Calculated properties

compound & symmetry & system & functional & remark & specific surface energy [J/m^2] \\
\hline
La2RuZn4 & P4/nmm & (100) surface, 10.6 Å film & optPBE-vdW & doubtful: it includes the strain energy of another functional's geometry & 1.0 \\
Na3LiWO5 & P-1, #2 & (1 1 0) surface, 8.7 Å thick film & r2SCAN+D3(BJ) & - & 0.7 \\
YNi2Ga & P63/mmc, #194 & (11-20) surface, 10.2 Å thick film & r²SCAN & - & 1.7 \\
LaYCo2 & Amm2, #38 & (0 1 0) surface, 8.0 Å thick film & r²SCAN & - & 1.2 \\
Al2VO5 & Cmcm, #63 & (0 0 1) surface, 14.3 Å thick film & GGA-PBEsol & - & 1.0 \\
MoPd3 & I4/mmm, #139 & (1 0 0) surface, 3.8 Å thick film & GGA-PBEsol & - & 2.3 \\
PtBiSb & P213, #198 & (0 0 1) surface, 9.9 Å thick film & LDA & doubtful: it includes the strain energy of another functional's geometry & 0.9 \\
Au3Ag5 & I-4m2, #119 & (1 0 0) surface, 10.2 Å thick film & HSE & doubtful: it includes the strain energy of another functional's geometry & 0.9 \\
TaPt2 & I4/mmm & (001) surface, 12.6 Å film & r2SCAN+SOC & - & 2.5 \\
Nb5Pd4As4 & I4/m, #87 & (1 1 0) surface, 22.2 Å thick film & MACE-MPA-0 (machine-learned potential) & - & 1.3 \\
LaAgInGa & F-43m, #216 & (1 1 0) surface, 10.0 Å thick film & GGA-PBEsol & - & 0.8 \\
RbAuSeS2 & C2/c, #15 & (1 0 0) surface, 9.1 Å thick film & rev-vdW-DF2 & doubtful: it includes the strain energy of another functional's geometry & 0.3 \\
ordered In0.8Ga0.2P & I-4, #82 & (1 0 0) surface, 9.1 Å thick film & r²SCAN & - & 1.1 \\
TaMo2 & P4/mmm, #123 & (1 1 0) surface, 6.7 Å thick film & r2SCAN+SOC & - & 3.1 \\
Ba3Ga4Si2 & C2/m, #12 & (1 1 0) surface, 8.1 Å thick film & r²SCAN & - & 0.9 \\
UCuSb2 & P4/nmm, #129 & (1 0 1) surface, 7.8 Å thick film & LDA & doubtful: it includes the strain energy of another functional's geometry & 1.2 \\